Formula	Space group	Method	Shear modulus [GPa]	Young's modulus [GPa]	Poisson ratio	Density [g/cm³]	Hydrostatic bulk modulus [GPa]	Universal anisotropy index
Mn₄MoW	No. 216	r²SCAN	95.7	231	0.21	10.2	131	0.00
AlIrSc	No. 62	r²SCAN	39.5	108	0.37	8.53	134	0.90